First-principles data

| formula | symmetry | system | theory | remark | A_iso(⁶⁹Ga) [MHz] | ⁶⁹Ga anisotropic hyperfine parameter b (A∥ = a + 2b) [MHz] |
|---|---|---|---|---|---|---|
| wurtzite GaN | P6_3mc | substitutional Co impurity at the Ga site, charge 0, spin 2, about Cs symmetry, nucleus: Ga with 4 N at 1.94 to 1.96 Å, 3.18 Å from the atom with the most spin | r2SCAN on HSE06 geometries | the isotropic part lacks core polarization; in a test radical the isotropic part was over 25% off the all-electron value | 3.67 | 1.49 |